Relaxed structures from a DFT study of the reaction Mg-O-H* + AlMe3 → Mg-O-AlMe2* + CH4 (next cycle's ligand exchange; following O-H* + MgCp2 → O-Mg(C5H5)* + CpH and then O-Mg(C5H5)* + H2O → O-Mg(OH)* + CpH; the grafted Mg is bonded to two O and one OH of the surface) on α-cristobalite SiO2(101) with 4.9 single silanols per nm²

They can include metastable forms, forms that only their symmetry keeps from distorting, and reference structures, such as a clean host or a free molecule. Many lattices were held, and may come from another functional. Learned potentials proposed many of the starting structures, and made any amorphous part.

A slab (1 Al, 2 C, 21 H, 1 Mg, 65 O and 32 Si atoms), relaxed in r2SCAN+rVV10 with the first 40 atoms held:
122
Lattice="12.8567 0 0 -2.0524 12.6918 0 0 0 27.5" pbc="T T F"
H 7.08 2.814 6
H 3.353 5.987 6
H -0.375 9.16 6
H 8.755 12.333 6
H 1.73 0.184 6.474
H 10.859 3.357 6.474
H 7.132 6.53 6.474
H 3.405 9.703 6.474
O 5.86 1.102 7.332
O 2.133 4.275 7.332
O 11.262 7.448 7.332
O 7.535 10.621 7.332
Si 6.589 2.542 7.355
Si 2.862 5.715 7.355
Si -0.866 8.888 7.355
Si 8.264 12.061 7.355
Si 2.254 0.295 7.843
O 9.267 0.518 7.773
Si 11.383 3.467 7.843
O 5.539 3.691 7.773
Si 7.656 6.64 7.843
O 1.812 6.864 7.773
Si 3.929 9.813 7.843
O 10.941 10.037 7.773
O 0 2.816 7.898
O 9.129 5.989 7.898
O 5.402 9.162 7.898
O 1.675 12.335 7.898
Si 5.232 0.017 8.345
O 2.383 1.84 8.29
Si 1.505 3.19 8.345
O 11.512 5.013 8.29
Si 10.634 6.363 8.345
O 7.785 8.186 8.29
Si 6.907 9.536 8.345
O 4.058 11.358 8.29
O 7.806 2.577 8.414
O 4.078 5.75 8.414
O 0.351 8.923 8.414
O 9.481 12.096 8.414
Si 9.104 1.721 8.844
Si 5.382 4.897 8.845
O 10.409 2.672 8.868
O 6.681 5.854 8.863
Si 1.649 8.063 8.858
O 2.954 9.019 8.864
Si 10.778 11.237 8.859
O -0.774 12.191 8.864
O 5.303 0.633 9.835
O 10.662 7.006 9.822
O 6.884 10.195 9.826
O 1.534 3.764 9.861
O 8.871 1.144 10.336
O 5.214 4.32 10.338
O 1.455 7.464 10.344
O 10.55 10.687 10.36
Si 4.508 0.383 11.206
O 9.208 5.319 11.211
O 5.441 8.517 11.229
O 1.697 11.661 11.172
O 0.024 2.125 11.276
Si 0.87 3.51 11.312
Si 9.993 6.737 11.259
Si 6.24 9.918 11.275
O 3.554 1.643 11.497
O -0.117 4.748 11.634
O 8.96 7.932 11.598
O 5.206 11.109 11.693
Si 9.368 1.357 11.859
Si 5.675 4.552 11.871
Si 1.918 7.702 11.883
Si 11.051 10.842 11.899
O 10.806 0.674 12.079
O 7.141 3.928 12.145
O 3.39 7.077 12.131
O -0.341 10.216 12.069
O 2.033 9.264 12.227
O 9.517 2.911 12.253
O 5.793 6.116 12.252
O -1.723 12.398 12.347
O 5.624 0.41 12.437
Si 12.343 1.078 12.396
Si 8.693 4.299 12.366
O 11.15 6.734 12.386
Si 4.928 7.475 12.374
O 7.414 9.933 12.383
Si 1.196 10.652 12.397
O 1.997 3.46 12.484
Si 3.402 2.687 12.74
Si 8.727 9.053 12.745
Si 4.974 12.301 12.738
O 8.264 0.625 12.809
O 4.597 3.779 12.78
Si -0.375 5.888 12.757
O 0.877 6.904 12.837
O 10 10.039 12.841
O 12.464 1.823 13.838
O 8.937 4.991 13.822
O 5.149 8.176 13.83
O 1.454 11.347 13.779
O 3.471 1.826 14.098
H 9.848 4.955 14.153
O -0.733 5.174 14.179
H 6.054 8.138 14.173
O 8.352 8.329 14.156
H -0.363 4.295 14.329
H 8.702 7.442 14.305
O 4.556 11.787 14.254
Mg 4.569 0.065 14.381
H 0.13 1.432 14.547
H 4.689 10.856 14.476
H 3.474 4.786 15.807
Al 3.353 2.221 15.88
H 5.097 4.114 15.882
H 1.235 0.751 16.112
O 4.535 0.852 16.155
H 0.799 2.477 16.227
C 4.078 3.994 16.267
C 1.552 1.728 16.506
H 4.865 0.582 17.01
H 4.109 4.217 17.34
H 1.48 1.642 17.597

A slab (1 Al, 2 C, 21 H, 1 Mg, 65 O and 32 Si atoms), relaxed in r2SCAN+rVV10 with the first 40 atoms held:
122
Lattice="12.8567 0 0 -2.0524 12.6918 0 0 0 27.5" pbc="T T F"
H 7.08 2.814 6
H 3.353 5.987 6
H -0.375 9.16 6
H 8.755 12.333 6
H 1.73 0.184 6.474
H 10.859 3.357 6.474
H 7.132 6.53 6.474
H 3.405 9.703 6.474
O 5.86 1.102 7.332
O 2.133 4.275 7.332
O 11.262 7.448 7.332
O 7.535 10.621 7.332
Si 6.589 2.542 7.355
Si 2.862 5.715 7.355
Si -0.866 8.888 7.355
Si 8.264 12.061 7.355
Si 2.254 0.295 7.843
O 9.267 0.518 7.773
Si 11.383 3.467 7.843
O 5.539 3.691 7.773
Si 7.656 6.64 7.843
O 1.812 6.864 7.773
Si 3.929 9.813 7.843
O 10.941 10.037 7.773
O 0 2.816 7.898
O 9.129 5.989 7.898
O 5.402 9.162 7.898
O 1.675 12.335 7.898
Si 5.232 0.017 8.345
O 2.383 1.84 8.29
Si 1.505 3.19 8.345
O 11.512 5.013 8.29
Si 10.634 6.363 8.345
O 7.785 8.186 8.29
Si 6.907 9.536 8.345
O 4.058 11.358 8.29
O 7.806 2.577 8.414
O 4.078 5.75 8.414
O 0.351 8.923 8.414
O 9.481 12.096 8.414
Si 9.104 1.722 8.841
Si 5.381 4.896 8.845
O 10.409 2.672 8.867
O 6.681 5.854 8.864
Si 1.644 8.064 8.851
O 2.956 9.011 8.867
Si 10.782 11.238 8.857
O -0.772 12.194 8.864
O 5.319 0.63 9.835
O 10.655 7.003 9.825
O 6.878 10.162 9.847
O 1.563 3.773 9.854
O 8.879 1.132 10.329
O 5.205 4.314 10.335
O 1.386 7.468 10.327
O 10.585 10.686 10.36
Si 4.55 0.326 11.209
O 0.075 2.099 11.231
O 9.236 5.31 11.232
O 1.792 11.578 11.158
Si 0.91 3.488 11.303
Si 10.02 6.728 11.281
O 5.489 8.477 11.3
Si 6.293 9.878 11.325
O 3.562 1.553 11.526
O -0.094 4.703 11.641
O 8.999 7.918 11.659
Si 9.423 1.344 11.834
Si 1.915 7.638 11.846
O 5.266 11.07 11.774
Si 5.696 4.504 11.864
Si -1.736 10.842 11.887
O 10.86 0.649 12.023
O 3.386 6.967 11.956
O -0.274 10.202 12.044
O 7.168 3.876 12.087
O 9.569 2.897 12.227
O 5.798 6.062 12.284
O 2.083 9.182 12.265
O -1.646 12.401 12.331
O 5.667 0.362 12.436
Si 12.392 1.063 12.357
Si 8.71 4.266 12.358
O 11.199 6.702 12.383
Si 4.888 7.394 12.353
O 7.479 9.891 12.415
Si 1.269 10.595 12.393
O 2.038 3.421 12.472
Si 3.427 2.627 12.746
O 8.341 0.613 12.81
O 4.643 3.695 12.774
Si -0.348 5.837 12.77
O 0.918 6.842 12.844
Si 8.823 9.057 12.804
O 10.075 10.07 12.843
Si 5.035 12.31 12.761
O 12.488 1.834 13.789
O 8.866 4.91 13.839
O 1.538 11.302 13.768
O 4.99 8.014 13.855
O 3.484 1.782 14.115
H 9.766 5.05 14.167
O -0.685 5.117 14.19
H 4.177 8.352 14.239
H -0.427 4.189 14.266
O 8.699 8.422 14.284
O 4.601 11.918 14.314
Mg 4.604 0.044 14.402
H 8.136 7.651 14.399
H 0.101 1.425 14.526
H 5.251 11.593 14.942
H 1.166 0.554 15.932
Al 3.24 2.108 15.895
H 3.162 4.664 15.925
H 4.837 4.131 16.008
O 4.467 0.78 16.202
H 0.672 2.235 16.298
C 1.456 1.482 16.448
C 3.826 3.909 16.368
H 4.609 0.402 17.069
H 3.818 4.094 17.448
H 1.414 1.24 17.517

A slab (1 Al, 2 C, 21 H, 1 Mg, 65 O and 32 Si atoms), relaxed in r2SCAN+rVV10 with the first 40 atoms held:
122
Lattice="12.8567 0 0 -2.0524 12.6918 0 0 0 27.5" pbc="T T F"
H 7.08 2.814 6
H 3.353 5.987 6
H -0.375 9.16 6
H 8.755 12.333 6
H 1.73 0.184 6.474
H 10.859 3.357 6.474
H 7.132 6.53 6.474
H 3.405 9.703 6.474
O 5.86 1.102 7.332
O 2.133 4.275 7.332
O 11.262 7.448 7.332
O 7.535 10.621 7.332
Si 6.589 2.542 7.355
Si 2.862 5.715 7.355
Si -0.866 8.888 7.355
Si 8.264 12.061 7.355
Si 2.254 0.294 7.843
O 9.266 0.518 7.774
Si 11.383 3.467 7.843
O 5.539 3.691 7.774
Si 7.656 6.64 7.843
O 1.812 6.864 7.774
Si 3.929 9.813 7.843
O 10.942 10.037 7.774
O 0 2.816 7.898
O 9.129 5.989 7.898
O 5.402 9.162 7.898
O 1.675 12.335 7.898
Si 5.232 0.017 8.345
O 2.383 1.84 8.29
Si 1.505 3.19 8.345
O 11.512 5.013 8.29
Si 10.634 6.363 8.345
O 7.785 8.186 8.29
Si 6.907 9.536 8.345
O 4.058 11.358 8.29
O 7.806 2.577 8.414
O 4.078 5.75 8.414
O 0.351 8.923 8.414
O 9.48 12.096 8.414
Si 9.11 1.721 8.848
O 10.407 2.679 8.867
Si 5.38 4.896 8.855
O 6.681 5.851 8.864
Si 1.649 8.064 8.854
O 2.954 9.019 8.865
Si 10.779 11.236 8.856
O -0.776 12.194 8.864
O 1.508 3.835 9.819
O 10.642 7.006 9.824
O 6.945 10.181 9.821
O 5.237 0.633 9.851
O 8.935 1.14 10.348
O 1.45 7.465 10.339
O 10.567 10.652 10.345
O 5.207 4.341 10.364
O 0.025 2.189 11.244
O 9.146 5.376 11.245
O 5.433 8.52 11.196
Si 6.246 9.915 11.239
O 1.627 11.71 11.238
Si 4.484 0.409 11.264
Si 0.818 3.605 11.255
Si 9.955 6.783 11.261
O 5.221 11.137 11.541
O 3.566 1.673 11.642
O -0.201 4.822 11.568
O 8.944 8.002 11.584
Si 9.395 1.386 11.882
Si 5.642 4.573 11.91
Si 1.898 7.722 11.877
Si 11.045 10.865 11.884
O 3.373 7.109 12.14
O -0.368 10.216 12.136
O 10.846 0.775 12.204
O 9.478 2.95 12.247
O 7.105 3.955 12.212
O 2.016 9.286 12.206
O -1.691 12.44 12.222
O 5.763 6.142 12.286
Si 12.414 1.133 12.394
O 1.973 3.639 12.378
Si 8.661 4.335 12.395
O 11.104 6.793 12.399
Si 4.91 7.51 12.364
O 7.365 9.953 12.402
Si 1.169 10.661 12.438
O 5.647 0.339 12.453
Si -0.421 5.932 12.731
Si 8.708 9.107 12.748
Si 5.021 12.261 12.66
O 8.284 0.607 12.789
Si 3.297 2.804 12.799
O 4.578 3.802 12.842
O 0.847 6.929 12.824
O 9.956 10.124 12.834
O 5.14 8.272 13.796
O 1.466 11.297 13.847
O -0.163 1.795 13.853
O 8.931 4.997 13.859
O -0.779 5.198 14.143
O 4.69 11.54 14.125
H 0.749 1.745 14.181
O 2.976 2.156 14.228
H 9.852 4.972 14.164
H 6.027 8.172 14.173
O 8.351 8.377 14.159
H 4.878 10.589 14.195
H -0.329 4.37 14.35
H 8.771 7.53 14.351
Mg 2.815 12.397 14.489
H 3.788 1.886 14.815
H 8.747 2.396 15.316
H 6.347 4.965 15.322
O 5.049 1.319 15.39
Al 6.236 2.47 15.785
H 4.686 4.533 15.756
H 8.228 0.803 15.875
C 8.083 1.878 16.019
C 5.737 4.343 15.989
H 8.451 2.13 17.02
H 5.928 4.708 17.005

A slab (1 Al, 2 C, 21 H, 1 Mg, 65 O and 32 Si atoms), relaxed in r2SCAN+rVV10 with the first 40 atoms held:
122
Lattice="12.8567 0 0 -2.0524 12.6918 0 0 0 27.5" pbc="T T F"
H 7.08 2.814 6
H 3.353 5.987 6
H -0.375 9.16 6
H 8.755 12.333 6
H 1.73 0.184 6.474
H 10.859 3.357 6.474
H 7.132 6.53 6.474
H 3.405 9.703 6.474
O 5.86 1.102 7.332
O 2.133 4.275 7.332
O 11.262 7.448 7.332
O 7.535 10.621 7.332
Si 6.589 2.542 7.355
Si 2.862 5.715 7.355
Si -0.866 8.888 7.355
Si 8.264 12.061 7.355
Si 2.254 0.294 7.843
O 9.266 0.518 7.774
Si 11.383 3.467 7.843
O 5.539 3.691 7.774
Si 7.656 6.64 7.843
O 1.812 6.864 7.774
Si 3.929 9.813 7.843
O 10.942 10.037 7.774
O 0 2.816 7.898
O 9.129 5.989 7.898
O 5.402 9.162 7.898
O 1.675 12.335 7.898
Si 5.232 0.017 8.345
O 2.383 1.84 8.29
Si 1.505 3.19 8.345
O 11.512 5.013 8.29
Si 10.634 6.363 8.345
O 7.785 8.186 8.29
Si 6.907 9.536 8.345
O 4.058 11.358 8.29
O 7.806 2.577 8.414
O 4.078 5.75 8.414
O 0.351 8.923 8.414
O 9.48 12.096 8.414
Si 5.375 4.896 8.843
Si 9.105 1.722 8.851
O 10.41 2.672 8.868
O 6.682 5.845 8.867
Si 1.651 8.064 8.854
O 2.954 9.021 8.863
Si 10.778 11.235 8.858
O -0.776 12.192 8.864
O 5.302 0.63 9.839
O 10.677 6.987 9.831
O 6.914 10.192 9.823
O 1.523 3.785 9.851
O 5.142 4.325 10.332
O 1.474 7.462 10.338
O 8.888 1.176 10.36
O 10.556 10.663 10.35
Si 4.514 0.385 11.217
O 9.226 5.32 11.241
O 5.486 8.49 11.216
O 1.673 11.682 11.182
O 0.03 2.142 11.27
Si 0.858 3.538 11.302
Si 10.03 6.731 11.282
Si 6.268 9.902 11.266
O 3.574 1.655 11.514
O -0.126 4.769 11.648
O 8.999 7.935 11.603
O 5.225 11.093 11.648
Si 5.653 4.527 11.85
Si 9.36 1.374 11.894
Si 1.944 7.724 11.869
Si 11.062 10.838 11.885
O 7.115 3.863 12.018
O 10.808 0.719 12.132
O 3.415 7.092 12.126
O -0.334 10.206 12.072
O 2.07 9.29 12.19
O 9.47 2.92 12.348
O 5.801 6.083 12.257
O -1.709 12.407 12.278
O 5.632 0.367 12.446
Si 12.361 1.086 12.389
Si 8.633 4.308 12.352
O 11.174 6.72 12.418
Si 4.959 7.461 12.365
O 7.427 9.92 12.389
Si 1.2 10.652 12.396
O 2.002 3.486 12.454
Si 3.387 2.706 12.744
Si 8.752 9.053 12.749
Si 4.986 12.258 12.722
O 8.263 0.597 12.82
O 4.613 3.762 12.82
Si -0.325 5.908 12.795
O 0.898 6.959 12.828
O 10.009 10.06 12.844
O 8.773 5.103 13.766
O 5.198 8.163 13.82
O 1.457 11.317 13.795
O 12.509 1.757 13.868
O 3.319 1.848 14.112
H 6.116 8.157 14.131
O 8.386 8.313 14.155
O 4.6 11.648 14.21
H 0.525 1.71 14.275
H 12.126 4.321 14.306
O -0.434 5.235 14.261
H 8.759 7.429 14.276
H 4.706 10.694 14.333
Mg 2.6 12.643 14.425
H 8.415 4.654 14.548
H 4.011 1.93 14.882
H 6.666 3.932 15.235
H 8.082 2.855 15.321
O 5.069 1.248 15.718
C 7.306 3.358 15.915
H 7.796 4.03 16.626
Al 6.223 1.94 16.73
C 6.5 1.32 18.55
H 7.189 0.467 18.564
H 5.57 0.973 19.009
H 6.936 2.083 19.2
